Calculated properties

| Crystal | Case | Functional | Remark | Result |
|---|---|---|---|---|
| O vacancy with 2 H added, near the interface between amorphous HfO$_2$ and the amorphous SiO$_2$ beneath it (model 2) | 0.3 Å into the amorphous HfO2 from interface 1 | HSE06 | one site in one model; the passivant doesn't stay bonded at the defect; includes a wider rearrangement of the stack; an unsure charge correction; its depth differs with its charge; this method missed its lab check | Fermi level above the amorphous HfO$_2$ VBM at which charge states +4 and +2 have equal formation energy 2.77 eV |
| near-interfacial H_i defect in an a-HfO$_2$/a-Al$_2$O$_3$ stack | 1.0 Å into the amorphous Al2O3 from interface 1, bonded to 1 O at charge +1, bonded to 1 Al + 1 Hf at charge -1 | HISS | one site in one model; a metastable level in HSE06; the H stays a proton, with its electrons on the stack's own atoms; the same calculation in HSE06 missed its lab check | Fermi level above the amorphous HfO$_2$ VBM at which charge states +1 and 0 have equal formation energy 5.61 eV; Fermi level above the amorphous HfO$_2$ VBM at which charge states 0 and -1 have equal formation energy 3.05 eV |